Simulation summary

Formula & Case & Theory & Remark & Distance of the primary knock-on atom (PKA) from its initial position at 311.86 fs [Å] & Distance of the primary knock-on atom (PKA) from its initial position at 469.35 fs [Å] & Distance of the primary knock-on atom (PKA) from its initial position at 701.85 fs [Å] \\
\hline
HfO2 & O recoil, monoclinic baddeleyite structure, axes a < b < c, β = 99°, bonded to 4 Hf, 192-atom cell at 0 K, kicked along [-1 0.34 0.28], 20° from pointing at a bonded neighbour, on a line that passes 0.7 Å from the Hf atom 2.0 Å ahead, one trajectory after a recoil of 29.7 eV & r2SCAN molecular dynamics & the pseudopotentials are a few % off in the closest collision & 3.20 & 3.21 & 3.17 \\